Computed values

tetragonal Zr2Ti2CrN5 (zirconium titanium chromium nitride) (I4/mmm), neutral Cr monovacancy (VCr), supercell size: 50 atoms
functional: r²SCAN
mean outward relaxation of the nearest neighbours around the defect: 0.176 Å
maximum displacement of a host atom from its unrelaxed position: 0.193 Å

rhombohedral Cd4SnS4Se (R3m), neutral Cd-on-S antisite defect (CdS) (site 1 of 4), supercell size: 30 atoms
functional: r²SCAN
mean outward relaxation of the nearest neighbours around the defect: 0.176 Å
maximum displacement of a host atom from its unrelaxed position: 0.205 Å

rhombohedral Ca3CoMnO6 (calcium cobalt manganese oxide) (R-3c), neutral Co monovacancy (VCo), supercell size: 44 atoms
functional: r²SCAN
mean outward relaxation of the nearest neighbours around the defect: 0.128 Å
maximum displacement of a host atom from its unrelaxed position: 0.141 Å

tetragonal Pt2Ni2GeSi (P4mm), neutral Ge-on-Ni antisite defect (GeNi), supercell size: 24 atoms
functional: r²SCAN
mean outward relaxation of the nearest neighbours around the defect: 0.051 Å
maximum displacement of a host atom from its unrelaxed position: 0.351 Å

monoclinic WMo3S7Se (Cm), neutral S monovacancy (VS) (site 6 of 7), supercell size: 24 atoms
functional: r²SCAN+D3(BJ)
mean outward relaxation of the nearest neighbours around the defect: -0.034 Å
maximum displacement of a host atom from its unrelaxed position: 0.041 Å

orthorhombic Au-In-Bi compound Au12In3Bi (Amm2), neutral Au monovacancy (VAu) (site 3 of 7), supercell size: 32 atoms
functional: r²SCAN
mean outward relaxation of the nearest neighbours around the defect: -0.071 Å
maximum displacement of a host atom from its unrelaxed position: 0.195 Å

monoclinic HfTi2GeO8 (Pm), neutral Hf-on-Ti antisite defect (HfTi) (site 2 of 2), supercell size: 24 atoms
functional: HSE
mean outward relaxation of the nearest neighbours around the defect: 0.092 Å
maximum displacement of a host atom from its unrelaxed position: 0.354 Å

Ti2PdSi2 (P4/mbm), neutral Si-on-Pd antisite, 30-atom cell
functional: r²SCAN
mean outward relaxation of the nearest neighbours around the defect: 0.054 Å
maximum displacement of a host atom from its unrelaxed position: 0.105 Å

TiAl (I41/amd), neutral Ti-on-Al antisite, 36-atom cell
functional: r²SCAN
mean outward relaxation of the nearest neighbours around the defect: 0.006 Å
maximum displacement of a host atom from its unrelaxed position: 0.022 Å

tetragonal Y-In-Al compound Y5InAl4 (P4/mmm), neutral Al monovacancy (VAl) (site 1 of 2), supercell size: 40 atoms
functional: r²SCAN
mean outward relaxation of the nearest neighbours around the defect: -0.070 Å
maximum displacement of a host atom from its unrelaxed position: 0.103 Å

In2HgTe2 (P-1), neutral Te-on-In antisite (next to 6 Te), 30-atom cell
functional: GGA-PBEsol
mean outward relaxation of the nearest neighbours around the defect: 0.039 Å
maximum displacement of a host atom from its unrelaxed position: 0.190 Å

Zr2Ti6Si7Ge (Cm), neutral Ti vacancy (site 5 of 5), 32-atom cell
functional: r²SCAN
mean outward relaxation of the nearest neighbours around the defect: -0.038 Å
maximum displacement of a host atom from its unrelaxed position: 0.070 Å

cubic Ca6HfS8 (calcium hafnium sulfide) (Fm-3m), neutral Ca monovacancy (VCa), supercell size: 30 atoms
functional: r²SCAN
mean outward relaxation of the nearest neighbours around the defect: 0.051 Å
maximum displacement of a host atom from its unrelaxed position: 0.076 Å

trigonal InGa2P2As (P3m1), neutral Ga monovacancy (VGa) (site 3 of 4), supercell size: 36 atoms
functional: r²SCAN
mean outward relaxation of the nearest neighbours around the defect: -0.248 Å
maximum displacement of a host atom from its unrelaxed position: 0.363 Å

trigonal Au-Cu-Sn compound Au3CuSn4 (P-3m1), neutral Au monovacancy (VAu) (site 4 of 4), supercell size: 48 atoms
functional: r²SCAN
mean outward relaxation of the nearest neighbours around the defect: -0.121 Å
maximum displacement of a host atom from its unrelaxed position: 0.140 Å

In8P7Sb (R3m), neutral In vacancy (site 7 of 8), 48-atom cell
functional: r²SCAN
mean outward relaxation of the nearest neighbours around the defect: -0.486 Å
maximum displacement of a host atom from its unrelaxed position: 0.752 Å